[rev-vdW-DF2] adlayer of iPr-dad on Co/Si-terminated CoSi2(110), 1.62 nm² cell, iPr-dad: 1,4-diisopropyl-1,4-diazabutadiene: work function (2.5 per nm²) = 2.75 eV, mean Bader charge per adsorbate (2.5 per nm²) = -2.16 e
[r2SCAN+rVV10] (10-10) surface of β-Si3N4 bearing 4.5 NH2 and 4.5 NH per square nanometer, band of the antisymmetric N-H stretch of hydrogen-bonded NH2 bonded to Si (6 modes per cell), computational cell 1.3 nm² in area (remark: such values missed their lab check in r2SCAN+rVV10): harmonic wavenumber (intensity-weighted mean) = 3532 cm-1, harmonic wavenumber with D in place of H = 2597 cm-1
[r2SCAN+rVV10] α-cristobalite SiO2 cut along the (101) plane and hydroxylated to 4.9 Q³ Si–OH groups per nm², etch step (*O)3SiF + HBr(g) → (*O)2SiBrF + *OH (HBr breaking the Si-O back bond), simulation box with 1.63 nm² in-plane area (remark: charges from the smooth valence density): Bader charge of the reacting Si atom at the transition state = 3.17 e, Bader charge of the reacting O atom at the transition state = -1.55 e, Bader charge of the reacting Br atom at the transition state = -0.67 e, Bader charge of the reacting H atom at the transition state = 0.67 e
[rev-vdW-DF2//r2SCAN+rVV10] amorphous Al2O3 film surface carrying 7.2 fluorine atoms per nm², reaction Al(C2H5)2* + F* + C2H6(g) → Al(C2H5)3* + HF(g) at a top Al atom (originally bonded to 2 O and 2 F), periodic surface cell, 1.11 nm² in area (remark: not checked against measurements; a state may be metastable; one patch of a glass that a learned potential made; the surface is metastable, as it has a lower form): reaction energy of the ligand's uptake = 3.34 eV